Within harmonic transition-state theory on rev-vdW-DF2, the dissociation of adsorbed SiH₄ into adsorbed SiH₃ and H on F-precovered Ir(211) (14.6 F atoms per nm²) (slab cell with a surface area of 1.09 nm²) (remark: this method missed its lab check on clean surfaces' barriers; the layer has a lower arrangement that the search missed; counts from the reactant's rearranged layer; the top may be too high, as its layer is in a higher form than the reactant's; the barrier may be too low, as DFT didn't follow the whole path; any barrier to entering the layer is left out) is found to have a base-10 logarithm of the reaction probability per incident gas molecule at 300 °C, if not blocked by the layer of -4.2.
Within harmonic transition-state theory on r2SCAN+rVV10//rev-vdW-DF2, the reaction CH3CH2OH* → CH2CH2OH* + H* on Ru(0001) precovered with 1.3 cod per nm² (1.59 nm² cell, cod: 1,5-cyclooctadiene) (remark: the same calculation in rev-vdW-DF2 missed its lab check on clean surfaces' barriers; any barrier to entering the layer is left out) is found to have a base-10 logarithm of the reaction probability per incident gas molecule at 300 °C, if not blocked by the layer of -1.9.
Within harmonic transition-state theory on rev-vdW-DF2, the surface reaction HCOOH(ads) → CHOH(ads) + O(ads) on Cp-covered Mo(321) (2.4 Cp nm⁻²) (slab cell with a surface area of 1.67 nm²) (remark: this method missed its lab check on clean surfaces' barriers; the layer has a lower arrangement that the search missed; any barrier to entering the layer is left out) is found to have a base-10 logarithm of the reaction probability per incident gas molecule at 300 °C, if not blocked by the layer of 0.0.
H loss from adsorbed SiHCl₃ to give SiCl₃* and H* on Ni/Si-terminated NiSi(111) with 7.8 atoms/nm² of predeposited Ni (slab cell with a surface area of 1.16 nm²) was studied in harmonic transition-state theory on rev-vdW-DF2 (remark: this method missed its lab check on clean surfaces' barriers; no saddle, as the path falls straight to the products; may be too fast, as any rise to the separated fragments isn't counted), where its log10 of the reactive sticking probability at 300 °C equals 0.0.
Within harmonic transition-state theory on rev-vdW-DF2, the dissociation of adsorbed RhF₆ into adsorbed RhF₅ and F on Si-precovered Rh(111) (9.9 Si atoms per nm²) (slab cell with a surface area of 1.01 nm²) (remark: this method missed its lab check on clean surfaces' barriers; may be too fast, as any rise to the separated fragments isn't counted; further bonds break past the saddle) is found to have a log10 of the reactive sticking probability at 300 °C of 0.0.
Within harmonic transition-state theory on r2SCAN+rVV10//rev-vdW-DF2, the reaction Ru(Me-amd)2(CO)2* → Ru(Me-amd)2(CO)* + CO* on Al-terminated RuAl(100) precovered with 2.5 CH3 per nm² (1.61 nm² cell, Me-amd: N,N'-dimethylacetamidinate) (remark: the same calculation in rev-vdW-DF2 missed its lab check on clean surfaces' barriers; the barrier may be far too high, as the path may not begin at the reactant's lowest pose; the saddle has no imaginary mode on a rigid slab; any barrier to entering the layer is left out; DFT didn't follow the whole path; may be too fast, as any rise to the separated fragments isn't counted) is found to have a base-10 logarithm of the reaction probability per incident gas molecule at 300 °C, if not blocked by the layer of 0.0.
Within harmonic transition-state theory on rev-vdW-DF2, the reaction TiCpCl3* → TiCl3* + (Cp)* on Al-terminated γ-TiAl(110) precovered with 19.0 Ti per nm² (slab cell with a surface area of 1.37 nm²) (remark: this method missed its lab check on clean surfaces' barriers; the barrier may be far too high, as the path may not begin at the reactant's lowest pose; the surface itself rearranges; the layer rearranges into a lower form than its reference; the path may rise further; only an estimate, as no saddle converged; may be too fast, as any rise to the separated fragments isn't counted) is found to have a log10 of the reactive sticking probability at 300 °C of 0.0.
SiH₃Cl* dissociation to SiH₂Cl* + H* over Si-precovered, Si-terminated tetragonal WSi₂(112) (14.5 adatoms/nm²) (slab cell with a surface area of 1.24 nm²) was studied in harmonic transition-state theory on rev-vdW-DF2 (remark: this method missed its lab check on clean surfaces' barriers; the surface itself rearranges; the layer rearranges into a lower form than its reference; the search may have missed a lower arrangement of the layer), where its log10 of the reactive sticking probability at 300 °C equals -1.4.